Computed values

Q: What does r²SCAN, with independent particles give for Ba₂Zn₅Ge₃ (Ibam)?
A: The film's extinction coefficient k at 193 nm is 1.99 and the film's refractive index n at 193 nm is 0.86.

Q: What does r²SCAN, for the best-conducting or the mean polarisation give for La₄Ir (I4₁/amd) (remark: above a zero of ε1 at 3.02 eV that is too damped to count)?
A: The energy of the lowest plasmon for the best-conducting or the mean polarisation is 10.44 eV.

Task: estimate the r²SCAN result for Pr₂BiN (P4/nmm).
Answer: density 7.76 g/cm³, energy above competing phases 2 meV/atom and states at Fermi level 0.12 per eV per atom

Task: estimate the G0W0@r²SCAN result for ScNiCu (Pnma) (start: r²SCAN).
Answer: lifetime of electrons at 2 eV by G0W0 5.6 fs, inelastic mean free path of electrons at 2 eV by G0W0 1.1 nm, lifetime of holes at 2 eV by G0W0 5.6 fs, inelastic mean free path of holes at 2 eV by G0W0 0.5 nm and inelastic mean free path of electrons at 5 eV by G0W0 0.348 nm